PBEsol on r2SCAN geometries gives V-for-Ta substitution in amorphous Ru37Ta37N26 (avg. over sites) (remark: not checked against measurements; a learned potential made the glass; only 2 sites gave a value; sites were chosen for an easy hop of the host's atom) a ΔE‡ for the hop into a neighboring Ta vacancy of 1.21 eV. RPBE on r2SCAN geometries predicts that substitutional ruthenium on an tantalum site in a-Ru50Ta50 (avg. over sites) (remark: not checked against measurements; a learned potential made the glass; only 1 site gave a value; sites were chosen for an easy hop of the host's atom) has a ΔE‡ for the hop into a neighboring Ta vacancy of 1.32 eV. RPBE on r2SCAN geometries predicts that substitutional yttrium on an tantalum site in a-TaC (avg. over sites) (remark: not checked against measurements; a learned potential made the glass; some hops end in hardly any well; sites were chosen for an easy hop of the host's atom) has a ΔE‡ for the hop into a neighboring Ta vacancy of 0.48 eV.